Computed values

crystal, space group, case, method, energy with respect to the lower-energy polymorph reported for the trial (PBE) [meV per atom]
BaTiO3, "Cmc2_1, #36", compare: structure, PBE against the same structure, 25
CrAsO4, "I4_1md, #109", compare: structure, PBE against the same structure, -1
LuPt2In, Fm-3m, compare: structure, PBE against the same structure, 26
UBC, Pnma, compare: structure, PBE against the same structure, 21
KPbIF2, "I4mm, #107", compare: structure, PBE against the same structure, 6
Sr2LuSbO6, "Fm-3m, #225", compare: structure, PBE against the same structure, 42
Tb3ScS6, "R3, #146", compare: structure, PBE against the same structure, 37
LuOCl, "P4/nmm, #129", compare: structure, PBE against the same structure, 82
Ca2Si, Fm-3m, compare: structure, PBE against the same structure, 14